Crystal & Symmetry & experiment & Method & E_f [eV atom⁻¹] \\
\hline
Ca15Sn(CN2)16 & R-3m & - & B3LYP & -0.91 \\
triclinic Li₄Fe₄V₄O₁₅(OH) & P1, triclinic & - & r²SCAN+U & -2.10 \\
tetragonal CuBe₂AlTe₄ & I-42m, tetragonal & - & r²SCAN+rVV10 & -0.41 \\
Zn2OH(OH) & Pmn21 & - & r2SCAN meta-GGA & -1.03 \\
CoTa2Te6 & C2/m & - & r²SCAN+rVV10 & -0.25 \\
Zn2GaPN4 & I-4 & - & r2SCAN meta-GGA & -0.59 \\
tetragonal Y₄Rh₃Pt₉ & I4/mmm, tetragonal & - & r2SCAN meta-GGA & -0.93 \\
tetragonal Ti₃Ge & I4/mmm, tetragonal & - & r2SCAN meta-GGA & -0.42 \\
NbMnCo & Imma & - & r2SCAN meta-GGA & -0.08 \\
tetragonal Li₂SrAl₂O₂N₂ & P4₂/m, tetragonal & - & r²SCAN+rVV10 & -2.08 \\
monoclinic Na₃VSe₄ & P2₁/c, monoclinic & - & r²SCAN+rVV10 & -1.08 \\
La17Se24 & P1 & - & r2SCAN meta-GGA & -2.32 \\
WC-type NbN & - & NbN (phase not stated): formation enthalpy = -56.2 kcal/mol, or -1.22 eV/atom (298 K) & DFT (PBEsol) & -1.33 \\
Lu15W8MoO48 & P1 & - & r2SCAN meta-GGA & -3.20 \\
hexagonal Mg₃₈TeSe₃₁S₆ & P-6, hexagonal & - & r2SCAN meta-GGA & -1.46 \\
tetragonal Hf₃SeS & P4/nmm, tetragonal & - & r²SCAN+D4 & -1.19 \\
tetragonal Ca₁₀FeMo₉O₄₀ & I-4, tetragonal & - & r²SCAN+U & -2.56 \\
orthorhombic ZnGeSe₃ & P222₁, orthorhombic & - & r²SCAN+rVV10 & -0.51 \\
monoclinic Hf₂TiO₆ & P2₁/c, monoclinic & - & r2SCAN meta-GGA & -3.62 \\
monoclinic RbTa₂SbO₈ & P2/c, monoclinic & - & r²SCAN+rVV10 & -2.52 \\
tetragonal Ba₃B₁₄ & P4/mmm, tetragonal & - & r²SCAN+rVV10 & -0.47 \\
rhombohedral LaInO₃ & R-3, rhombohedral & - & HSE06 hybrid DFT & -2.50 \\
tetragonal Cd₂SiTe₄ & I-4, tetragonal & - & r²SCAN+rVV10 & -0.33 \\
monoclinic Sr₅Si₂N₆ & C2/m, monoclinic & - & r2SCAN meta-GGA & -1.15 \\
In2Al2SbAs3 & C2 & - & r²SCAN+rVV10 & -0.40 \\
triclinic Ta₄₈Ge₁₅Sb & P1, triclinic & - & r2SCAN meta-GGA & -0.26 \\
rhombohedral MgScTe₂ & R-3m, rhombohedral & - & r2SCAN meta-GGA & -1.09 \\
Ca4ScGa2AlO10 & P21/c & - & DFT (PBEsol) & -2.84 \\
Bi2ZnTe2S2 & R-3m & - & r²SCAN+rVV10 & -0.44 \\
ScClF2 & C2/m & - & HSE06+D3 & -3.55 \\
cubic ordered TiGa₀.₅Al₀.₅ & Fm-3m, cubic & - & r2SCAN meta-GGA & -0.31 \\
Ir8O & R-3m & - & r2SCAN meta-GGA & 0.13 \\